Simulation summary

V2Cr3 [I4/mmm, No. 139] (-1% biaxial strain in the (110) plane) was studied in DFT-LDA, where its mean density of states in a window of roughly ±0.2 eV centred on E_F equals 0.613 states/eV per atom, its elastic strain energy equals 2.784 meV atom⁻¹ and its mean in-plane stress σ_∥ (positive = tensile) equals -3.807 GPa.
BaNi3 [R-3m, No. 166] (+1% uniaxial strain along [0001]) was studied in HSE06 hybrid DFT, where its mean density of states in a window of roughly ±0.2 eV centred on E_F equals 0.560 states/eV per atom, its mean carrier speed at the Fermi energy equals 4.619 10⁵ m/s, its elastic strain energy equals 0.679 meV atom⁻¹ and its uniaxial stress (+ tensile, − compressive) equals 1.218 GPa.
delta′-Ti2N (+2% biaxial strain in the (001) plane, other dimensions held) was studied in HSE06 hybrid DFT, where its mean density of states in a window of roughly ±0.2 eV centred on E_F equals 0.283 states/eV per atom, its elastic strain energy equals 16.34 meV atom⁻¹ and its mean in-plane stress σ_∥ (positive = tensile) equals 10.01 GPa.
Within optPBE-vdW, Zr2VRh [P4/mmm, No. 123] (on the lattice of Ta2VRh) is found to have a mean density of states in a window of roughly ±0.2 eV centred on E_F of 1.109 states/eV per atom and a mean carrier speed at the Fermi energy of 3.345 10⁵ m/s.
Within HSEsol, ReAg8 [I4/mmm, No. 139] is found to have a mean density of states in a window of roughly ±0.2 eV centred on E_F of 0.344 states/eV per atom, a spin polarization near the Fermi level of -47.56 % and a largest local spin magnetic moment μ_spin of 2.921 μ_B.
Within r2SCAN+rVV10, BaFeRhP2 [I-4m2] is found to have a mean density of states in a window of roughly ±0.2 eV centred on E_F of 0.370 states/eV per atom.
Within WC, CaLaAuCu [Amm2, No. 38] (on the lattice of CaLaPdCu) is found to have a mean density of states in a window of roughly ±0.2 eV centred on E_F of 0.742 states/eV per atom and a mean carrier speed at the Fermi energy of 3.505 10⁵ m/s.
1T-TiSe2 [P-3m1] (-1.2% uniaxial strain along [1-100]) was studied in DFT-LDA, where its mean density of states in a window of roughly ±0.2 eV centred on E_F equals 0.340 states/eV per atom, its mean carrier speed at the Fermi energy equals 4.563 10⁵ m/s, its elastic strain energy equals 1.083 meV atom⁻¹ and its uniaxial stress (+ tensile, − compressive) equals -1.346 GPa.
Al2Si [P4/nmm, No. 129] was studied in HSE12s, where its mean density of states in a window of roughly ±0.2 eV centred on E_F equals 0.356 states/eV per atom.
Within HSE06 hybrid DFT, Hf2InAlC [P4/mmm] is found to have a mean density of states in a window of roughly ±0.2 eV centred on E_F of 0.502 states/eV per atom.
MoSi2-type Au2Al was studied in WC, where its mean density of states in a window of roughly ±0.2 eV centred on E_F equals 0.239 states/eV per atom and its mean carrier speed at the Fermi energy equals 11.56 10⁵ m/s.
Zr3MoN4 [Pmm2, No. 25] was studied in vdW-DF-C09, where its mean density of states in a window of roughly ±0.2 eV centred on E_F equals 0.431 states/eV per atom.
Within r2SCAN+SOC, Pt3ZnGa2 [P4/mmm, No. 123] is found to have a mean density of states in a window of roughly ±0.2 eV centred on E_F of 0.287 states/eV per atom.
Within LDA (VWN), RhGa3 [Pm-3m, No. 221] is found to have a mean density of states in a window of roughly ±0.2 eV centred on E_F of 0.551 states/eV per atom.
Within TPSS, MgAuP [P4/nmm] is found to have a mean density of states in a window of roughly ±0.2 eV centred on E_F of 0.097 states/eV per atom.
Hf3ZrC [Pm-3m, No. 221] was studied in HSE06 hybrid DFT (remark: doubtful), where its mean density of states in a window of roughly ±0.2 eV centred on E_F equals 0.917 states/eV per atom.
Zr3Co [Cmcm] (+0.75% shear strain between [010] and [001]) was studied in HSE06 hybrid DFT, where its mean density of states in a window of roughly ±0.2 eV centred on E_F equals 0.876 states/eV per atom, its elastic strain energy equals 0.196 meV atom⁻¹ and its τ equals 0.414 GPa.
Within DFT-LDA, Sr3GaO [Pm-3m, No. 221] is found to have a mean density of states in a window of roughly ±0.2 eV centred on E_F of 1.028 states/eV per atom, a Voigt–Reuss–Hill shear modulus of 28.61 GPa, a Hill Young's modulus E_H of 71.85 GPa, a C11 of 78.82 GPa, a C12 of 34.14 GPa and a C44 of 33.75 GPa.
Within DFT-LDA, BaAgO2 [Cmcm, No. 63] is found to have a mean density of states in a window of roughly ±0.2 eV centred on E_F of 0.814 states/eV per atom.
NbCo2Cu [P4/mmm] (on the lattice of NbRh2Cu) was studied in r2SCAN meta-GGA, where its mean density of states in a window of roughly ±0.2 eV centred on E_F equals 1.154 states/eV per atom, its mean carrier speed at the Fermi energy equals 2.322 10⁵ m/s, its spin polarization near the Fermi level equals 43.48 % and its largest local spin magnetic moment μ_spin equals 1.427 μ_B.
Within DFT (PBEsol), Al2TaC3 [P-3m1] (-2% biaxial strain in the (10-10) plane) is found to have a mean density of states in a window of roughly ±0.2 eV centred on E_F of 0.300 states/eV per atom, an elastic strain energy of 11.98 meV atom⁻¹ and a mean in-plane stress σ_∥ (positive = tensile) of -9.765 GPa.
InGa3BAs5 [R3m, No. 160] (on the lattice of InGa3BP5) was studied in r2SCAN meta-GGA, where its mean density of states in a window of roughly ±0.2 eV centred on E_F equals 0.024 states/eV per atom.
BaBe2As2 [I4/mmm, No. 139] (on the lattice of BaBe2P2) was studied in DFT-LDA, where its mean density of states in a window of roughly ±0.2 eV centred on E_F equals 0.060 states/eV per atom.
AuBrCl [P2_1/m, No. 11] was studied in r2SCAN+D3(BJ), where its mean density of states in a window of roughly ±0.2 eV centred on E_F equals 0.764 states/eV per atom, its Voigt–Reuss–Hill shear modulus equals 4.87 GPa, its Hill Young's modulus E_H equals 13.44 GPa and its Poisson's ratio (Voigt–Reuss–Hill average) equals 0.381.